First-principles data

a-SiO2 slab with 4.1 surface OH per nm², reaction O-H* + Hf(NO3)4 → O-Hf(NO3)3* + HNO3, 1.45 nm² surface unit cell, gas-phase pressure of 10 Pa
functional: transition-state theory on optB88-vdW//r2SCAN+rVV10
remark: r2SCAN+rVV10 missed its lab check on sticking probabilities; one patch of a glass that a learned potential made; the slab has a lower form
Arrhenius activation energy E_a with the adsorbed state as initial state, T = 250 °C: 1.21 eV
log10 of the first-order rate constant for reaction of the adsorbed species, in s⁻¹, at 250 °C: 2.9
log10 of the reverse rate constant in s⁻¹ at 250 °C: 8.1
lg of the reactive collision probability at the surface at 250 °C: -2.4